Computed values

According to rev-vdW-DF2, CHCHCHC adsorbed on Rh(111) precovered with 6.0 O per nm² (1.01 nm² cell) has a shortest adsorbate-to-substrate C–Rh bond distance of 1.91 Å, a r<sub>max</sub>(C–C), adsorbate-internal bonds of 1.41 Å and an intra-adsorbate C–H bond length of 1.10 Å.